Calculated properties

Task: estimate the GGA-PBE result for MgSnN2 in R3m, no. 160 (using the MgGeN2 cell parameters).
Answer: lowest optical phonon at the zone centre (negative if imaginary) 84.17 cm⁻¹

Q: What does GGA-PBE give for ζ-Mn2N in Pbcn, no. 60?
A: The lattice constant a is 4.387 Å, the lattice constant b is 5.543 Å, the lattice constant c is 4.816 Å, the density is 7.026 g/cm³, the mean distance to the nearest neighbour is 1.922 Å and the shortest distance from Mn to its first shell of neighbours is 1.922 Å.
Experimentally, Mn2N (phase not stated) has a density of 6.51 g/cm³ (X-ray).

Q: What does GGA-PBE give for TaWS4 in P-6m2, no. 187 (remark: doubtful: it includes the strain energy of another functional's geometry)?
A: The formation energy is -0.92 eV per atom.

Task: estimate the PET-OMAD-S (machine-learned potential) result for a sheet of WTaSTe3.
Answer: mean in-plane Young's modulus of the sheet 72.59 N/m

Q: What does r²SCAN give for ordered GaP0.8As0.2 in R3m, no. 160?
A: The electron effective mass is 0.31 electron masses.

Task: estimate the DFT-LDA result for ZnAl2P2I2 in R3m, no. 160 (2 GPa).
Answer: volume 24.0 Å³ per atom

Q: What does GGA-PBEsol give for PtPdSi2 in Pmn21 (+1% uniaxial strain along [100], other dimensions held)?
A: The density of states within about 0.2 eV of the Fermi level is 0.250 states/eV per atom, the energy relative to the unstrained cell is 1.033 meV/atom and the uniaxial stress, positive in tension is 2.380 GPa.

Task: estimate the GFN1-xTB (tight binding) result for Al5P2As2Sb in R3m.
Answer: volume 22.1 Å³ per atom